Simulation summary

According to r²SCAN, WN2 (Fd-3m) has a vibrational free energy (50 K) of 74 meV/atom, a vibrational free energy (100 K) of 71 meV/atom, a vibrational free energy (200 K) of 59 meV/atom, a vibrational free energy (298 K) of 40 meV/atom, a vibrational free energy (600 K) of -54 meV/atom and a vibrational free energy (1000 K) of -232 meV/atom.